Compound & Space group & Case & Theory & Result \\
\hline
HfZr$_3$N$_4$ & P-1 & neutral vacant N site (VN) (next to 1 Hf and 5 Zr), periodic cell with 32 atoms & GGA-PBEsol & N(E) within ~0.4 eV of E$_F$ 0.330 states/eV per atom \\
LaYTe6 & - & sheet & GGA-PBEsol & N(E) within ~0.4 eV of E$_F$ 0.262 states/eV per atom \\
Ta$_3$B$_4$ & Immm & Zr incorporated on the Ta sublattice (ZrTa) (12-fold site), 1/15 substitution & SCAN & N(E) within ~0.4 eV of E$_F$ 0.245 states/eV per atom \\
MnFeCo$_3$Ni$_3$ & P-4m2 & Cu incorporated on the Co sublattice (CuCo) (next to 4 Co, 4 Fe and 4 Ni), dopant: Cu, 16.7% & LDA & N(E) within ~0.4 eV of E$_F$ 1.158 states/eV per atom; spin polarization around the Fermi energy -10.61 %; net magnetic moment of the simulation cell (spin only) 21.2 μ_B; largest single-site spin moment (m$_{max}$) 2.658 μ_B \\
pyrite-type gold diantimonide & - & Pt incorporated on the Au sublattice (PtAu), 1/8 substitution & LDA & N(E) within ~0.4 eV of E$_F$ 0.400 states/eV per atom \\
HfZrC$_2$ & P4/mmm & O incorporated on the C sublattice (OC) (next to 2 Hf and 4 Zr), dopant: O, 12.5% & GGA-PBE & N(E) within ~0.4 eV of E$_F$ 0.204 states/eV per atom \\
TaNbC$_2$ & P-6m2 & Pb incorporated on the Ta sublattice (PbTa) (site 1 of 2), 1/9 substitution & GGA-PBE & N(E) within ~0.4 eV of E$_F$ 0.407 states/eV per atom \\
HfTiC & R3m & P incorporated on the C sublattice (PC), 14.3% P doping, +0.5% biaxial strain in the (0001) plane & GGA-PBE & N(E) within ~0.4 eV of E$_F$ 0.629 states/eV per atom \\